Computed values

We ran OFR2 on tetragonal AgCu (space group P4/mmm) and found that its density of states within about 0.2 eV of the Fermi level is 0.287 states/eV per atom and its mean Fermi velocity is 9.989 10⁵ m/s.
We ran DFT-PBEsol on monoclinic Mn₂PdNi₃ (space group P2/m) and found that its density of states within about 0.2 eV of the Fermi level is 0.884 states/eV per atom, its spin polarisation near the Fermi level is -5.44 % and its largest spin moment on one atom is 3.419 μB.
When monoclinic IrNi₄CuAl₄ (space group Cm) (-3% biaxial strain in the (100) plane) is calculated with DFT-PBEsol, the longest distance from Cu to its first shell of neighbours is 2.703 Å and the strain normal to the (100) plane is 2.886 %.
We ran DFT (LDA) on orthorhombic Ti₃Sn (-4.5% biaxial strain in the (001) plane) and found that its theoretical band gap is 0.00 eV.